{"formula": "a-HfO2 and a-SiO2 between two TiN(001) electrodes (+1.7 O/nm²)", "case": "C on O's site (2.1 Å into the amorphous HfO2 from the electrode's outer plane; nearest its centre are C at 0.0 Å, Ti at 1.9 Å and Hf at 2.0 Å) in a stack", "xc": "PBEsol on r2SCAN geometries", "remark": "atoms' shifts narrowly missed their lab check; one small model of the interface; includes a wider rearrangement of the stack", "initial-state N 1s core-level shift (CLS) in binding energy due to the defect for a single atom at 2.9 Å from its centre (higher in value of 2 inequivalent sites there) [eV]": -0.08, "initial-state contribution to the defect-induced O 1s binding-energy shift ΔE_B, averaged over 2 atoms at a distance of 3.0 Å from the defect center [eV]": -0.08, "defect-induced N 1s core-level binding energy shift (initial-state approximation, single atom at 3.1 Å from the defect centre, lower-valued of 2 groups there) [eV]": -0.18, "initial-state N 1s core-level shift (CLS) in binding energy due to the defect for a single atom at 3.1 Å from its centre (higher in value of 2 inequivalent sites there) [eV]": -0.12, "initial-state O 1s binding energy shift due to the defect, for a single atom 3.2 Å from the defect centre [eV]": -0.11, "initial-state O 1s binding energy shift due to the defect, for a single atom 3.3 Å from the defect centre [eV]": -0.11}
{"formula": "clean TiN(100) surface", "case": "reaction Ru(dmbd)(CO)3 → Ru(CO)3* + dmbd* (Ru(dmbd)(CO)3 = tricarbonyl(2,3-dimethylbutadiene)ruthenium) at a full inhibitor layer of butanal (bound by butanal → C4H7O* + ½ H2; 5.6 per nm²), less one molecule per cell,, lateral cell area: 1.78 nm²", "xc": "optB88-vdW//r2SCAN+rVV10", "remark": "not checked against measurements; from a constrained structure, not a true saddle; the inhibitors move aside, over an unknown barrier", "transition-state energy referenced to the reactants at infinite separation [eV]": 3.32, "inhibitor-induced shift in transition-state energy (inhibited minus uninhibited surface, each at its best site) [eV]": 4.24}
{"formula": "gas-phase dissociation GaMe2(SMe) → GaMe(SMe) + CH3", "xc": "CCSD(T)//ωB97X-D3(BJ)", "remark": "not checked against measurements", "0 K bond dissociation energy [eV]": 3.22}
{"formula": "amorphous In-Ga oxide (In:Ga = 1:2)", "case": "Ga atom (bonded to 4 O; 3.01 Å from the defect) at an O vacancy holding one H (charge +1; as H on metal; the missing O was bonded to 2 In and 1 Ga; nearest metals Ga at 1.9 Å, In at 2.2 Å, In at 2.4 Å, Ga at 3.0 Å and Ga at 3.4 Å)", "xc": "r2SCAN meta-GGA", "remark": "not checked against measurements; a learned potential made the glass; without the cell's charged background, about 0.2 eV higher per unit of positive charge; with the core hole its sign may differ", "initial-state Ga 1s core-level binding energy shift relative to the Ga average in the defect-free film [eV]": 0.32, "initial-state Ga 1s core-level shift (CLS) from the same atom's binding energy in the pristine structure [eV]": 0.18}
{"formula": "H loss from CH2N* to give HCN* and H* on the Si-terminated (210) facet of TiSi (axis convention b < c < a)", "xc": "harmonic transition-state theory on rev-vdW-DF2", "remark": "this method missed its lab check on barriers", "base-10 logarithm of the forward reaction rate constant in s⁻¹ at 200 °C": 0.5, "base-10 logarithm of the forward reaction rate constant in s⁻¹ at 300 °C": 2.7, "base-10 logarithm of the forward reaction rate constant in s⁻¹ at 400 °C": 4.2, "common logarithm of the rate constant of the back reaction in s⁻¹ per site, at 300 °C and unit coverages": 6.2}
{"formula": "fluorine–scandium neutral-atom pair in isolation", "case": "lowest state found, a positive value means Sc is the positive end of the dipole", "xc": "scalar-relativistic r2SCAN", "dipole moment at R = 0.125 Å [D]": 4.95, "dipole moment at R = 0.15 Å [D]": 4.71, "dipole moment at R = 0.2 Å [D]": 4.28, "dipole moment at R = 0.25 Å [D]": 3.36, "dipole moment at R = 0.3 Å [D]": 1.44, "dipole moment at R = 0.35 Å [D]": -0.68}
{"formula": "the aqueous cleavage of the Ga-As bond of Ga(OH)2(H2O)-AsH2 (a cluster model of GaAs) by OH⁻", "case": "6 further explicit waters, etchant at 1 mol/L, hydrolysis", "xc": "ωB97M-V/SMD//B3LYP-D4", "remark": "this method missed its lab check; includes the metal's uptake of water; the metal may hold too few waters", "electronic energy change on forming the reactant complex from the isolated reactants [kJ/mol]": -134.2, "electronic energy of the intermediate relative to the separated reactants (with the bond broken and no new group other than water on the metal) [kJ/mol]": -45.1, "electronic energy of the second transition state (hydrogen transfer) with respect to the isolated reactants [kJ/mol]": -35.2, "product complex (PC) electronic energy relative to infinitely separated reactants [kJ/mol]": -111.6}
{"formula": "InGaZnO4", "sg": "P2/m", "case": "Co migration by the interstitial mechanism, with its cations ordered, path: the lowest for long-range travel along one line, charge +2", "xc": "HSE06 hybrid DFT", "remark": "not checked against measurements", "E_m [eV]": 0.29}
{"formula": "amorphous Al2O3 with a surface OH density of 7.2 nm⁻²", "case": "F atom (bonded to Al of the surface; accepting an H bond from O; one of 2 alike) of reacted ClF3 (split into ClFO (with O from the slab, with no bond to the surface) and 2 × F (on Al)), at a coverage of 0.90/nm²", "xc": "r2SCAN ΔSCF on r2SCAN+rVV10 geometries", "remark": "its lab check passed, but had no case like this; one small patch, and a learned potential made the glass; the surface is metastable, as it has a lower form; other products may be lower", "BE(F 1s) relative to E_vac of the surface prior to adsorption (single-line experimental calibration) [eV]": 688.96}
{"formula": "amorphous SiO2 surface with a coverage of 4.1 OH/nm²", "case": "etch step (*O)SiF3 + H2(g) → *OH + SiHF3(g) (H2 breaking the last Si-O back bond; once the site has reacted with 2 HF), initial d(Si-F) = 1.56, 1.57, 1.57 Å and d(Si-O) = 1.60 Å at the reacting Si, 1.60 Å bond broken, cell area 1.45 nm²", "xc": "rev-vdW-DF2//r2SCAN+rVV10", "remark": "r2SCAN+rVV10 missed its lab check on barriers; one patch of a glass that a learned potential made; one site of one small amorphous model; the surface is metastable, as it has a lower form", "reaction barrier measured from the adsorbed initial state [eV]": 2.31, "ΔE‡ measured from the separated reactants [eV]": 2.22, "activation energy of the reverse reaction starting from the adsorbed products [eV]": 1.43}
{"formula": "lone molybdenum atom on a free-standing one-layer 1H-MoS2 membrane with one missing S atom in the top face", "case": "at its adsorption site for approach from above", "xc": "r2SCAN+rVV10", "Q_B(Mo) [e]": 0.60, "local magnetic moment on the Mo atom from Hirshfeld partitioning [μ_B]": 2.02, "net magnetic moment (spin) [μ_B]": 2, "d(Mo-Mo)_min [angstrom]": 2.55}
{"formula": "HF-facilitated reaction of water with SiCl3-Cl that breaks the Si–Cl bond in aqueous solution", "case": "explicit solvation by 3 further H2O, 1 mol dm⁻³ etchant, associative mechanism as an alternative to the lowest route found", "xc": "LC-ωPBE-D3(BJ)/SMD//B3LYP-D4", "remark": "this method missed its lab check", "Gibbs free energy barrier at 25 °C (largest rise from the reactants or any preceding minimum) [kJ/mol]": 60.4}
{"formula": "0.25 ML O(hcp)/Ru(0001)-(2×2)", "case": "C atom (bonded to 2 H, N and C; C-N 1.41 Å, C-C 1.52 Å) of intact adsorbed trimethyl(pyrrolidino)silane, at a coverage of 0.99/nm²", "xc": "PBEsol ΔSCF on r2SCAN+rVV10 geometries", "remark": "not checked against measurements", "core-level C 1s binding-energy shift (relative to C bonded to 2 H, N and C in gaseous SiMe3(NC4H8), after adding the adsorbate-free surface's work function) [eV]": -0.67}
{"formula": "OH-terminated amorphous TiO2 (4.1 OH nm⁻²)", "case": "MoO2Cl2 adsorbed on a full inhibitor layer of butylphosphonic acid (bound by BuPO3H2 + OH* → PC4H10O3* + H2O; 3.4 per nm²), less one molecule per cell,, supercell area 1.46 nm², p_gas = 10 Pa", "xc": "transition-state theory on rev-vdW-DF2//r2SCAN+rVV10", "remark": "not checked against measurements; one patch of a glass that a learned potential made; the reference layer relaxed to a lower form; with estimated vibrations", "log10(θ) at adsorption-desorption equilibrium for the intact molecule, 400 °C, reactions ignored": -8.1}
{"formula": "Ti2C", "sg": "Fd-3m", "xc": "rev-vdW-DF2", "remark": "not checked against measurements", "heat of formation at 298 K from harmonic phonons [eV/atom]": -0.718}
{"formula": "monoclinic HfO2", "sg": "#14", "case": "Os_{Hf}, spin state with total moment 2 μB for defect charge 0 and 1 μB for defect charge -1", "xc": "HISS", "remark": "the host also self-traps holes; such values missed their lab check", "vertical emission energy for radiative capture of a hole by the defect in charge state -1 [eV]": 3.15, "optical ionization energy (vertical) for hole detrapping from charge 0 [eV]": 5.01}
{"formula": "Cl-for-S substitution in a freestanding monolayer of GaS", "xc": "dielectric-dependent range-separated hybrid r2SCAN", "stable defect charge q (E_F = midgap) [e]": 1, "upper limit of the stable charge-state range [e]": 1, "smallest stable q (signed) [e]": -1}
{"formula": "monoclinic Al7BN8", "sg": "#8", "case": "H_{N}, ordered alloy, lattice site 2a, coordination shell B ×1, Al ×3 at avg. 1.83 Å", "xc": "DD-RSH-CAM", "transition level (2+/0) above E_v [eV]": 3.51, "transition level (2+/0) below E_c [eV]": 2.40}
{"formula": "Cl-substituted 2H-WS2 (P63/mmc, 1.56% of S replaced, N_Cl = 5.7×10²⁰ cm⁻³)", "case": "neutral dopants periodically arranged in the layered bulk, cell fixed to the undoped r2SCAN+rVV10 one, spin-orbit interaction omitted", "xc": "LAK on r2SCAN+rVV10 geometries", "remark": "not checked against measurements; its carriers are neither clearly free nor bound", "energy of the conduction valley at 0.25 of the way from K to H relative to the band edge (undoped host) [eV]": 0.163}
{"formula": "vanadium- and nitrogen-doped tetragonal ZrO2 (space group P42/nmc) with V on 12.5% of the cation sites and N on 6.25% of the anion sites", "case": "zero external stress, random alloy modelled by one Zr28V4O60N4 SQS", "xc": "r2SCAN meta-GGA", "remark": "the same calculation in r2SCAN+rVV10 missed its lab check; the tetragonal cell is distorted, and is tetragonal only on average", "average clamped static dielectric constant": 37.4, "lowest eigenvalue of the clamped static dielectric tensor": 20.2, "intermediate principal clamped static permittivity ε^S": 40.9, "largest principal low-frequency dielectric constant, clamped (fixed strain)": 51.0}
{"formula": "antiparallel bilayer of GaSe in AbbA CbbC stacking", "case": "sites labeled bottom to top, uppercase for anions and lowercase for cations", "xc": "optB86b-vdW", "remark": "not checked against measurements; sensitive to the choice of valence shells", "energy relative to AbbA BaaB stacking [meV per unit cell]": -2.62, "interlayer spacing d (between the facing atomic planes) [angstrom]": 3.187}
{"formula": "amorphous In-Ga-Zn-O (In:Ga:Zn = 1:1:2)", "case": "Zn atom (bonded to 4 O; to 5 O without the defect; 2.50 Å from the defect) at an O vacancy (charge +2; the missing O was bonded to 2 Ga and 1 Zn; nearest metals Zn at 1.9 Å, Ga at 2.2 Å, Zn at 2.5 Å, Zn at 2.6 Å and Ga at 2.9 Å)", "xc": "r2SCAN meta-GGA", "remark": "not checked against measurements; a learned potential made the glass; includes a lasting rearrangement of the glass; without the cell's charged background, about 0.2 eV higher per unit of positive charge; with the core hole its sign may differ", "initial-state Zn 1s core-level binding energy shift relative to the Zn average in the defect-free film [eV]": 0.18, "initial-state Zn 1s core-level shift (CLS) from the same atom's binding energy in the pristine structure [eV]": 0.41}
{"formula": "gas-phase dissociative ionization e⁻ + SiH3(NEtMe) → SiH2(NEtMe)⁺ + H + 2 e⁻", "xc": "CCSD(T)//ωB97X-D3(BJ)", "remark": "not checked against measurements", "0 K thermochemical threshold energy [eV]": 9.95}
{"formula": "gas-phase reaction PH2Ph → PH + C6H6", "xc": "ωB97M-V//PBE0-D3(BJ)", "remark": "not checked against measurements; spin-contaminated; a structure keeps a stray imaginary mode; the products need a change of spin", "one-step enthalpy of the transition state relative to the reactants at 298 K [kJ/mol]": 254.8, "one-step Gibbs energy of the transition state relative to the reactants at 298 K and 1 bar [kJ/mol]": 256, "one-step Gibbs energy of the transition state relative to the reactants at 500 K and 1 bar [kJ/mol]": 257, "one-step Gibbs energy of the transition state relative to the reactants at 700 K and 1 bar [kJ/mol]": 257}